Computed values

α-gallium(III) nitride, niobium atom occupying a gallium lattice site (Nb<sub>Ga</sub>), charge +1, 1 unpaired electron, no free-carrier scattering, 1e20 defects/cm³ | r²SCAN + T-matrix and Boltzmann transport (remark: this method missed its lab check on dopants that give free carriers; the defect's scattering is probably a little low; leaves out scattering by the defect's spin or reorientation) | phonon thermal conductivity normal to the c-axis at 300 K: 104 W/m·K | lattice thermal conductivity along the c axis at 300 K: 102 W/m·K